formula & symmetry & system & method & remark & result \\
\hline
BaCu6O4 & Pnna & - & r2SCAN+U & - & crystallographic density D_x 5.80 g cm⁻³; decomposition energy (negative if stable) 8 meV atom⁻¹ \\
(311) AlSc2Tc surface & Fm-3m, cubic & - & r2SCAN+rVV10 & - & γ_surf 2.0 J m⁻² \\
Ga3Lu2O9Sc & P63cm, hexagonal & temperature: 300 & r²SCAN & - & max. principal κ_L (300 K, BTE, r2SCAN) 14.22 W/m·K; isotopically pure average lattice thermal conductivity at room temperature (r2SCAN, BTE) 12.35 W/m·K; fractional four-phonon contribution to the inverse lifetime of heat-carrying phonons at room temperature from Boltzmann transport theory at the r2SCAN level 3.5 %; Λ_50 at room temperature (phonon BTE, r2SCAN) 104.3 nm; r2SCAN phonon thermal conductivity in the a direction at room temperature from Boltzmann transport theory 11.32 W/m·K; κ_lat,b (300 K, BTE, r2SCAN) 11.32 W/m·K \\
Cu9Hf4Na3O18Ti2 & C2221, orthorhombic & no spin & HSE & - & calculated VBM–CBM gap 3.0 eV \\
(103) CdPSb surface & P41212, tetragonal & - & r²SCAN & perhaps lowered by a distortion & γ_surf 0.4 J m⁻² \\
barium selenite & R3c, rhombohedral & - & r²SCAN & - & V/N 16 Å^3/atom \\
InNb6S24Ta2 & C2/m, monoclinic & - & r²SCAN & - & median-to-maximum ratio of the plasma frequencies along the three principal axes 0.49; flat-surface solar absorptance 55 %; visible light transmittance of a film 10 nm thick 61 %; plasmonic figure of merit −ε′/ε″ at 633 nm 0.00; optical reflectivity at a wavelength of 633 nm 42 %; variation of reflectance R with polarisation at 633 nm 45 points \\
Mg2Au & P4/nmm & (101) surface & r²SCAN & - & γ_surf 0.7 J m⁻² \\
BiPb2 & P-3m1, trigonal & - & optB86b-vdW & - & crystallographic density D_x 11.19 g cm⁻³; DOS at E_F 0.601 per eV per atom \\
(11-20) iridium monoboride surface & P-6m2, hexagonal & - & r²SCAN & - & γ_surf 2.3 J m⁻² \\
ZnGaSbTe & R3m & - & G0W0@r2SCAN (with r2SCAN's spin-orbit coupling added) & - & calculated minimum direct band gap (G0W0+SOC) 1.22 eV; calculated difference between the direct and fundamental band gaps (G0W0+SOC) 0.00 eV \\
(001) CaINZn surface & Pbca, orthorhombic & - & r2SCAN+rVV10 & perhaps lowered by a distortion & γ_surf 0.6 J m⁻² \\